Calculated properties

Q: What does HSE06 on r²SCAN+rVV10 geometries give for a free-standing (001) film of 4 cation layers cut from polar orthorhombic (Pca21) ZrO2 (polar axis c, with 2 H2O taken up on each face and 1 × (H⁺ taken off on the positive face and H⁺ added on the negative face) per 27 Å² cell) (remark: not checked against measurements; rough, as the bare film leaves this phase)?
A: The energy change from the bare film (per cell, taking up H2O, negative if favorable) is -4.740 eV.

Task: estimate the PBEsol on r²SCAN+rVV10 geometries result for a freestanding HfO<sub>2</sub> membrane with (101) faces and 8 cation layers, derived from the polar oIII polymorph (Pca2_1) (polar c axis, coverage of 1 H<sub>2</sub>O per 36 Å² on each face) (remark: the same calculation in r2SCAN+rVV10 missed its lab check; includes the effect of the field from its faces' net charge; it may have no barrier to the lower form; only metastable).
Answer: energy change from the bare film (per H2O taken up, negative if favorable) -2.319 eV

Task: estimate the one-shot HSE06 on r²SCAN+rVV10 orbitals and geometries result for a freestanding Hf<sub>0.5</sub>Zr<sub>0.5</sub>O<sub>2</sub> membrane with (001) faces and 6 cation layers, derived from the polar oIII polymorph (Pca2_1) (polar axis c, Hf and Zr in alternate planes, with 1 × (O replaced by N on the positive face and O replaced by F on the negative face) per 26 Å² cell) (remark: not checked against measurements; rough, as the bare film leaves this phase).
Answer: energy change from the bare film (per pair of charges put on the faces, taking up HF and NH3 and giving off H2O, negative if favorable) 2.322 eV